First-principles data

Formula, Space group, Case, Functional, Remark, Result
Pb7S2Te5, "P-1, #2", "Na_Pb center (next to 6 Te), 1 in every 14 substituted", optB86b-vdW, doubtful: it includes the strain energy of another functional's geometry, substitution energy -0.37 eV
(11-20)-oriented ordered Hf0.5Zr0.5As0.5P0.5 surface, "P-3m1, #164", t_film = 9.2 Å, rev-vdW-DF2, doubtful: it includes the strain energy of another functional's geometry, γ_surf 1.94 J m⁻²
B2 RuTi, "Pm-3m, #221", "Nb_Ti center, 1 in every 16 substituted", PBEsol, -, average DOS within approximately ±0.4 eV of the Fermi level 0.350 states/eV per atom
ordered SrGa1.5Al2.5, "C222, #21", "Zn_Al center (site 2 of 4), 1 in every 15 substituted", PBEsol, -, substitution energy -0.13 eV
Ac2GeI2, "C2/m, #12", -, TASK, -, calculated energy gap 1.24 eV
(110)-oriented Pb3Se2Te surface, "P2/m, #10", t_film = 7.6 Å, r²SCAN, -, γ_surf 0.35 J m⁻²
gamma-InSe, -, "Ga_Se center (site 2 of 2), 1 in every 14 substituted", r²SCAN+D3(BJ), -, substitution energy 3.29 eV
WZnN2, "P63mc, #186", "Bi_W center, 1 in every 8 substituted", PBEsol, -, substitution energy 8.34 eV
Ga6AlAs4Sb3, P1, "neutral Ga-on-Sb antisite (site 3 of 3), 28-atom cell", HSE06, -, calculated largest E_g near the Fermi energy 0.500 eV; calculated highest occupied to lowest unoccupied eigenvalue gap 0.000 eV
SnNi2Lu2, "P4/mbm, #127", -, MS0, -, average DOS within approximately ±0.4 eV of the Fermi level 0.597 states/eV per atom
Al4AuPt3Y2, "P-4m2, #115", "neutral Au_Y center, 30-atom simulation cell, with respect to the elemental phases", PBEsol, -, defect formation energy 3.16 eV
ZrAu2Ga, Fm-3m, "(110) surface, 11.6 Å film", r²SCAN+rVV10+SOC, -, work function φ 4.70 eV
VTaSnS6, "Cm, #8", -, HSE06+D3(BJ), -, net spin moment 0.22 μ_B/atom
Cu7Pt5, "C2/m, #12", "neutral Cu_Pt center (site 3 of 3), 36-atom supercell, Pt-rich conditions", PBEsol, -, defect formation energy 0.22 eV
Ga7AlIn4P6As6, "P1, #1", -, PET-OMAD-S+D3(BJ) (machine-learned potential), -, bulk elastic modulus 72 GPa
In2MgGeO6, "R3, #146", "neutral Mg_In center (site 1 of 2), 40-atom simulation cell, with respect to the elemental phases", r²SCAN+D3(BJ)-ATM, -, defect formation energy 0.03 eV